First-principles data

compound, symmetry, system, theory, theoretical electronic gap between occupied and empty levels [eV]
Sn2SSe3, Pc, "Sb substituting for Sn (next to 2 S and 4 Se), 25% Sb", DFT-LDA, 0.000
MgGeN2, P3m1, "neutral Mg vacancy, 36-atom cell", DFT (PBEsol), 0.137
Pb₃S₂Se, C2/m, "substitutional Bi impurity at the Pb site (BiPb) (next to 3 S and 3 Se), 16.7% Bi", AM05, 0.000
Bi₂Ru₂O₇, I4₁/amd, "neutral Bi-on-Ru antisite defect (BiRu), 44-atom cell", mBJ, 0.000